Computed values

Within PBE, N substituting for O (next to 1 W) in tetragonal WO3 (P4/ncc) (4.17% N) is found to have a total spin magnetic moment of the cell of 1 μ_B.

Within r2SCAN, a neutral Mo-on-Se antisite (site 3 of 3) in Mo4SSe3Te4 (P3m1) (48-atom cell) is found to have a total spin magnetic moment of the cell of 2 μ_B and a maximum site-projected spin moment of 1.437 μ_B.